First-principles data

Formula	Space group	Case	Functional	Result
Cu2ZnGeTe4	I-42m	+1% biaxial strain in the (110) plane, other dimensions held	HSE06	calculated direct band gap 0.415 eV
BaP10Si7	P1, triclinic	+1.6% (001) biaxial strain	WC	calculated direct band gap 0.779 eV
C4H10S	P1, triclinic	-	HSE06+D3(BJ)	calculated direct band gap 5.263 eV; orientationally averaged effective hole mass (harmonic average) 4.189 m_e
zirconium germanate (ZrGeO4)	P4/nbm, tetragonal	+1% (001) biaxial strain	evGW0@r2SCAN	calculated direct band gap 5.633 eV
F6GeLiRb	P312, trigonal	+2% (11-20) biaxial strain	PBEsol0	calculated direct band gap 9.340 eV; median of the optical transition energies 19.33 eV
F6Pb2Zn	I4/mmm, tetragonal	-	HSE06	calculated direct band gap 6.080 eV; median of the optical transition energies 9.654 eV
CdF6Hf	R-3, rhombohedral	-	M06-SX	calculated direct band gap 9.302 eV
rocksaline MgMoN2	-	+1% uniaxial deformation along [11-20], cell otherwise fixed	HSE06	calculated direct band gap 2.377 eV; orientationally averaged effective hole mass (harmonic average) 0.411 m_e; total energy per atom referenced to zero strain 1.663 meV per atom; applied uniaxial stress (σ > 0 for tension) 5.840 GPa
Ba3O2P2Se6	P-3m1, trigonal	-	GW (G0W0 from PBEsol)	calculated direct band gap 2.418 eV
C9H5F3MoO3	P1, triclinic	under 4 GPa	HSE06+D3(BJ)	calculated direct band gap 4.242 eV
AuBi2K5	R-3m, rhombohedral	-	HSE06	calculated direct band gap 0.979 eV; arithmetic mean of the Voigt and Reuss shear moduli 5.76 GPa; VRH-averaged elastic modulus E 15.32 GPa; elastic constant C11 29.17 GPa; elastic constant C12 12.26 GPa; elastic constant C13 3.83 GPa
SrTaH7	P21/m	at 12 GPa	HSEsol	calculated direct band gap 1.909 eV